[LAK on r²SCAN geometries] melt-quenched amorphous InGaZnO4 (quench rate 3 K/ps), In atom (bonded to 6 O; 3.93 Å from the defect) at an O vacancy holding one H (charge +1; as H on metal; the missing O was bonded to 3 In; nearest metals In at 1.9 Å, In at 2.2 Å, In at 2.3 Å, Ga at 2.9 Å and Ga at 3.5 Å) (remark: such values missed their lab check, which had only other elements; a learned potential made the glass): ¹¹⁵In NQCC (C_Q) = -134 MHz